Calculated properties

crystal & space group & system & method & E$_{vac}$ − E$_{VBM}$ [eV] & measured \\
\hline
In$_{2}$B$_{2}$PAs$_{3}$(010) surface & Cm, monoclinic & thickness t = 9.3 Å & HSE12s & 4.64 & - \\
Ag2SnSTe2 & Cmc21 & (100) surface, 19.9 Å film & r²SCAN+D3(BJ) & 5.09 & - \\
Li$_{2}$BaAs$_{2}$(100) surface & I4/mmm, tetragonal & thickness t = 13.5 Å & MS2 & 2.93 & - \\
PbTiO3 & C2/m & (010) surface, 3.8 Å film & DFT-PBEsol & 5.51 & PbTiO3 (P4mm): ionisation energy 6.9 eV (valence band maximum relative to vacuum) \\